Calculated properties

HISS predicts that the (101) surface plane of U₂N₂Te (I4/mmm) (3.7 Å film) has a largest single-site spin moment (m_max) of 1.551 μ_B.

PET-OMAD-S (machine-learned potential) predicts that the (110) surface of Ta8Ir (I4/mmm) (20.5 Å film) has a γ_surf of 2.87 J m-2.

PBEsol+DMFT gives Ti₂Ag (I4/mmm) a highest long-lived on-site d-electron moment in the paramagnetic (PM) phase of 0.110 μ_B, a max. d-shell μ_inst of 1.679 μ_B and an effective mass enhancement of 1.184.

PBEsol+SOC predicts that Rh₃CoGa₄ (P4/mmm) has an electronic DOS in a window of about ±0.2 eV centered on the Fermi energy of 0.396 states/eV per atom, a largest single-site spin moment (m_max) of 0.437 μ_B and a maximum on-site orbital magnetic moment (absolute value) of 0.023 μ_B.